Simulation summary

bare TiN(100), reaction RuO4 → RuO3* + O* at a full inhibitor layer of diethyl sulfide (bound by Et2S → C2H5S* + C2H5*; 2.2 per nm²), 1.78 nm² cell, gas at 10 Pa / transition-state theory on optB88-vdW//r2SCAN+rVV10 (remark: not checked against measurements; an unconfirmed saddle; its electronic state is in doubt; other bonds change too; with estimated vibrations) / Arrhenius parameter E$_a$ for the rate constant from the adsorbed state at 250 °C: 0.12 eV / log10 of the surface reaction rate constant relative to the adsorbed state, k in s⁻¹, T = 250 °C: 12.0